With PBEsol on rescaled r2SCAN geometries, we obtain for cleavage through a sheet of Bi on Cu sites in the (111) plane of Cu in Fm-3m (4.52 Bi per nm² or 1 per 4 primitive cells of the plane, neutral cell, cut between atomic planes 2.06 Å apart) (remark: the same calculation in r2SCAN missed its lab check; the guests by themselves already part the crystal) a change in relaxed cleavage energy per bismuth atom (energy of segregation from the crystal to the cleaved surface, negative means embrittlement) of -3.08 eV and a relative change in relaxed cleavage energy compared with the pristine crystal of -68.3 %.
Calculations on gaseous GaEt3 (name: triethylgallium (TEGa)) with ωB97M-V//ωB97X-D3(BJ) (remark: not checked against measurements; the ion is at best metastable) yield an AEA of -0.09 eV and an E(neutral) − E(anion) at the anion's equilibrium geometry of 0.67 eV.
Calculations on a free-standing (100) slab, 3.13 nm thick, of RhAl (rhodium aluminide) in Pm-3m (atomic layers: 21, termination: Al on both faces) with r2SCAN (remark: magnetic here, unlike the bulk, perhaps spuriously) yield a relaxed d_1,2 (top layer = 1) of 1.422 angstrom, a relaxed d_2,3 (top layer = 1) of 1.545 angstrom and a relaxed d_3,4 (top layer = 1) of 1.502 angstrom.
Calculations on the reaction [C4H9O3P]H* + MoF6 → [C4H9O3P]MoF5* + HF at a full inhibitor layer of butylphosphonic acid (bound by BuPO3H2 + OH* → PC4H10O3* + H2O; 5.4 per nm²) on amorphous Al₂O₃ with 7.2 OH/nm² (cell footprint 1.11 nm²) with optB88-vdW//r2SCAN+rVV10 (remark: not checked against measurements; one patch of a glass that a learned potential made; the reference layer relaxed to a lower form; the slab has a lower form) yield a transition-state energy relative to the separated reactants of 1.05 eV, an activation barrier relative to the adsorbed state of 1.54 eV, a ΔE, separated reactants → adsorbed products of 0.42 eV and a reaction energy from the separated reactants to the separated products of 0.38 eV.
Calculations on one He atom in BPSG dielectric containing three boron and two phosphorus atoms per 14 silicon atoms (represented by Si₂₈B₆P₄O₇₅) (site of lowest insertion energy in one supercell, nearest atom of the unperturbed glass 3.08 Å from its center, tightest contact He–O 3.08 Å) with PBE0-D3(BJ) on r2SCAN+rVV10 geometries (remark: not checked against measurements; the glass is a bond-switching model) yield an incorporation energy E_inc (free-gas reference, negative means bound) of -0.06 eV.
With r2SCAN ΔSCF on r2SCAN+rVV10 geometries, we obtain for an O atom (in C5H10O2; bonded to C, and to Si of the surface) of reacted tBuCOOH (turned into C6H13O2 (with CH3 from the slab, on Si)) on TMS-functionalized α-cristobalite SiO₂(101) with 2.4 O-TMS and 2.4 OH per nm² (coverage 0.61 × 10¹⁴ cm⁻²) (remark: its lab check passed, but had no case like this; one of several forms of this termination; other products may be lower) an O 1s binding energy (referenced to the vacuum level of the adsorbate-free surface, calibrated to one measured line) of 536.98 eV, a ΔBE(O 1s) vs. the substrate peak of -0.28 eV, an initial-state contribution to the O 1s core-level shift relative to the substrate peak of -0.05 eV and a final-state relaxation term in BE(O 1s) − BE(substrate O 1s) of -0.23 eV.
Calculations on intact adsorbed NH3 on pristine monoclinic HfO₂(-111) (coverage 0.76 × 10¹⁴ cm⁻²) with r2SCAN on r2SCAN+rVV10 geometries yield an E_vac(with adsorbate) − E_vac(without adsorbate) of -0.60 eV.
Calculations on Ti(NH)F₄* + H* → Ti(NH)F₃* + HF* on TiN(100) (N/Ti termination) with harmonic transition-state theory on r2SCAN+rVV10//rev-vdW-DF2 (remark: the same calculation in rev-vdW-DF2 missed its lab check on barriers; a reactant or product has no intact minimum) yield a log₁₀(k1/s⁻¹), forward step, per site with θ = 1 for each adsorbed reactant, T = 200 °C of -6.0, a log₁₀(k1/s⁻¹), forward step, per site with θ = 1 for each adsorbed reactant, T = 300 °C of -2.6 and a log₁₀(k1/s⁻¹), forward step, per site with θ = 1 for each adsorbed reactant, T = 400 °C of -0.3.
With r2SCAN-D4//ωB97X-D3(BJ), we obtain for the electron-induced heterolytic cleavage ReO₂Br → ReO₂⁺ + Br⁻ in the gas phase (remark: not checked against measurements; a ground state's spin is unsure) a 0 K thermochemical limit for the reaction of 10.06 eV.
Calculations on the reaction Ru(C2H5)Cp(CO)2* → Ru(cyclo[CCHCHCHCH])(C2H5)(CO)2* + H* on Ru(0001) with rev-vdW-DF2 (remark: this method puts whole depositions too far uphill; a ligand is bound by another atom than usual) yield a ΔE_rxn (species adsorbed separately) of -1.62 eV.
Calculations on a pair of neutral Cu and La atoms in vacuum (lowest electronic state found, head-on collision, vs. center-of-mass energy) with scalar-relativistic Hartree-Fock (remark: not checked against measurements) yield a closest-approach distance at 3 eV of 2.021 angstrom, a closest-approach distance at 10 eV of 1.658 angstrom, a closest-approach distance at 30 eV of 1.381 angstrom, a closest-approach distance at 100 eV of 1.099 angstrom, a closest-approach distance at 300 eV of 0.873 angstrom and a closest-approach distance at 1000 eV of 0.643 angstrom.
With r2SCAN+rVV10, we obtain for the reaction P(SiH3)3(g) → P(SiH3)2* + SiH3* (dissociative adsorption) at the two atoms of one dimer (bare Si and bare Si) on otherwise hydrogen-covered silicon (001)-(2×1) surface (cell cross-section 2.36 nm² parallel to the surface) (remark: not checked against measurements) a pre-reaction adsorption energy, negative when bound of -1.40 eV and a reaction energy from separated reactants to product of -2.65 eV.
Calculations on InP3 in R-3m (r2SCAN structure) with PBEsol yield a specific Sharvin conductance, (0001) plane of 0.126 ×10¹⁵ S/m², a specific Sharvin conductance, (10-10) plane of 0.128 ×10¹⁵ S/m², a specific Sharvin conductance, (11-20) plane of 0.128 ×10¹⁵ S/m² and a specific Sharvin conductance, (10-11) plane of 0.122 ×10¹⁵ S/m².
Calculations on V_O near the m-HfO₂(001)/a-SiO₂ interface (5.9 Å into the monoclinic HfO2 from interface 1, total charge +2, reaction: H in the O vacancy + H on a nearby anion → the vacancy + H2) with r2SCAN (remark: one path at one site in one model; the reactants have a lower arrangement; not checked against measurements) yield a barrier for the forward reaction of 0.82 eV and a ΔE = E_final − E_initial of 0.73 eV.
Calculations on the P-4m2 phase of Si₃Ge in which arsenic substitutes for 4.17% of the silicon atoms (1.5×10²¹ dopants per cm³) (ordered alloy, periodic array of neutral dopants, site beside 2 Si and 2 Ge, at the undoped r2SCAN lattice, site symmetry mm2, no spin-orbit coupling) with TASK on r2SCAN geometries (remark: not checked against measurements; another form is close in energy, and other methods may prefer it) yield a number of conduction electrons per impurity atom of 1.
With RPBE on rescaled r2SCAN geometries, we obtain for a free-standing (110) slab, 1.91 nm thick, of IrAl in Pm-3m (thickness of 9 atomic planes) (remark: not checked against measurements) a formation energy per atom relative to the parent bulk crystal at 0 K of 0.144 eV atom⁻¹ and an excess energy per unit nominal surface area at 0 K of 1.60 J m-2.
With r2SCAN+rVV10//rev-vdW-DF2, we obtain for decomposition of surface-bound CH₂ to CH* and H* on Ru/Si-terminated CsCl-type RuSi (110) (remark: the same calculation in rev-vdW-DF2 missed its lab check) an ETS − EIS, with the adsorbed reactant as initial state of 0.29 eV.
With r2SCAN, we obtain for vacancy-trapped carbon in Ta (elemental tantalum) in Im-3m (equilibrated vacancies, P_CH₄ = P_H₂ = 1 bar, provided no compound phase forms) (remark: not checked against measurements) a log10 of the carbon solubility (atoms per host atom) at 100 °C of -25.1, a log10 of the carbon solubility (atoms per host atom) at 400 °C of -11.0 and a log10 of the carbon solubility (atoms per host atom) at 800 °C of -4.2.
With PBEsol, we obtain for Sr₅Ti₄O₁₃ (Ruddlesden-Popper) ((001)-oriented film under +0.5% biaxial strain, space group Cc) (remark: not checked against measurements) a strain-induced energy change ΔE from the zero-stress state of 11.1 meV per formula unit and an average in-plane stress σ_avg (> 0 for tension) of 1.2 GPa.
With ωB97X-D3(BJ), we obtain for gaseous As(NMe2)3 (name: tris(dimethylamino)arsine) a stockholder (Hirshfeld) charge on As of 0.33 e and a Hirshfeld charge on each NMe2 ligand of -0.11 e.
Calculations on gaseous Me2NNH2 (name: 1,1-dimethylhydrazine) with r2SCAN-D4//ωB97X-D3(BJ) (remark: this method's mean absolute error is over its lab check's limit) yield a VIE of 8.54 eV.
With rev-vdW-DF2//r2SCAN+rVV10, we obtain for the Cl adatom on mixed OH/H₂O-terminated AlN(0001), 3:1 OH:H₂O on the top Al atoms (coverage of 1.00 × 10¹⁴ cm⁻²) (remark: not checked against measurements; the slab has an unscreened polarization field; the surface is metastable, as it has a lower form; a bond of the surface opens) an adsorption energy, defined as E(adsorbate/surface) − E(surface) − E(free adsorbate) of -0.90 eV and an adsorption energy relative to ½ Cl₂ of 0.52 eV.
With transition-state theory on r2SCAN+rVV10 with PBEsol's prefactor, we obtain for a single W adatom at a B step (with a triangular microfacet) of Rh(111) (remark: this method missed its lab check on barriers; the adatom is metastable, as it's lower once it enters or rearranges the surface; the slab's magnetism may be an artefact) a hopping rate per path for step descent at 25 °C of 0.00081 s⁻¹, a hopping rate per path for step descent at 100 °C of 1.1 s⁻¹, a hopping rate per path for step descent at 250 °C of 4000 s⁻¹ and a hopping rate per path for step descent at 400 °C of 380000 s⁻¹.
With PBEsol, we obtain for the 4-formula-unit SrTiO₃ perovskite supercell with 1 Ba substituted for Sr ((001) film clamped to the lattice of LaNiO3, space group Cmm2, pseudocubic axes a ≤ b, single domain at 0 K and fixed strain) (remark: the same calculation in r2SCAN+rVV10 missed its lab check; for one orientation of the dopants; the cell is polar, so this may be a frozen ferroelectric's response; omits the quantum motion that keeps real SrTiO3 non-polar) an avg. static dielectric constant κ of 64.5, a static relative permittivity along the film normal of 34.7, a static k-value in the a direction of 70.0, a b-axis static dielectric constant of 88.8 and a static permittivity parallel to the c axis of 34.7.